Formula; Space group; System; Theory; Result
body-centered cubic gold; -; -; PW91; "electronic DOS in a window of about ±0.2 eV centered on the Fermi energy 0.293 states/eV per atom; average Fermi velocity 13.75 10⁵ m/s; elastic constant C11 132.8 GPa; elastic constant C12 142.3 GPa; elastic constant C44 53.33 GPa"
CrB-type vanadium monoboride; -; (001) plane strained biaxially by +1.5%, remaining dimensions unchanged; DFT (PBE); "mean NN distance 2.023 Å; smallest first-neighbour distance of vanadium 2.252 Å; first-shell V bond distance (max.) 2.375 Å"
trigonal TiSiC2; P3m1; -; DFT (PBE); volume per atom 11.8 Å^3/atom
hexagonal CsAlSiO4; P63; -; mBJ; conduction-band effective mass 0.49 m0